DFT results

compound, space group, theory, result
Mg3Pd2AgIn3, P-62m, r2SCAN, imaginary part of the interband dielectric function at 0.5 eV 83; imaginary part of the interband dielectric function at 0.75 eV 62; imaginary part of the interband dielectric function at 1 eV 42; imaginary part of the interband dielectric function at 1.25 eV 38; imaginary part of the interband dielectric function at 1.5 eV 24; imaginary part of the interband dielectric function at 2 eV 10
BaTe5, Cmmm, r²SCAN+rVV10, imaginary part of the interband dielectric function at 0.5 eV 33; imaginary part of the interband dielectric function at 0.75 eV 34; imaginary part of the interband dielectric function at 1 eV 32; imaginary part of the interband dielectric function at 1.25 eV 33; imaginary part of the interband dielectric function at 1.5 eV 42; imaginary part of the interband dielectric function at 2 eV 23
MgIrSn, F-43m, r2SCAN, imaginary part of the interband dielectric function at 3 eV 8.9; imaginary part of the interband dielectric function at 5 eV 5.7
SrPd2Zn2, I4/mmm, r2SCAN, imaginary part of the interband dielectric function at 0.5 eV 55; imaginary part of the interband dielectric function at 0.75 eV 58; imaginary part of the interband dielectric function at 1 eV 46; imaginary part of the interband dielectric function at 1.25 eV 36; imaginary part of the interband dielectric function at 1.5 eV 20; imaginary part of the interband dielectric function at 2 eV 9.4
Zr2NiPt, P2_1/m, r2SCAN, imaginary part of the interband dielectric function at 0.5 eV 67; imaginary part of the interband dielectric function at 0.75 eV 57; imaginary part of the interband dielectric function at 1 eV 41; imaginary part of the interband dielectric function at 1.25 eV 34; imaginary part of the interband dielectric function at 1.5 eV 25; imaginary part of the interband dielectric function at 2 eV 19
SrCu, Pnma, r2SCAN, imaginary part of the interband dielectric function at 3 eV 5.2; imaginary part of the interband dielectric function at 5 eV 2.0
Ca6Si2Bi, Immm, r2SCAN, imaginary part of the interband dielectric function at 3 eV 12; imaginary part of the interband dielectric function at 5 eV 5.1
Zr4InC2Se, P-6m2, r2SCAN, imaginary part of the interband dielectric function at 3 eV 9.8; imaginary part of the interband dielectric function at 5 eV 10
HfRuPtCu, Pmmm, r2SCAN, imaginary part of the interband dielectric function at 3 eV 26; imaginary part of the interband dielectric function at 5 eV 11
MoNi6Al, P4/mmm, r2SCAN, imaginary part of the interband dielectric function at 3 eV 16; imaginary part of the interband dielectric function at 5 eV 6.8
Sc2NiAu, P4/mmm, r2SCAN, imaginary part of the interband dielectric function at 0.5 eV 17; imaginary part of the interband dielectric function at 0.75 eV 11; imaginary part of the interband dielectric function at 1 eV 7.6; imaginary part of the interband dielectric function at 1.25 eV 4.7; imaginary part of the interband dielectric function at 1.5 eV 4.1; imaginary part of the interband dielectric function at 2 eV 6.0
SrNbP, P4/nmm, r²SCAN+rVV10, imaginary part of the interband dielectric function at 3 eV 15; imaginary part of the interband dielectric function at 5 eV 6.6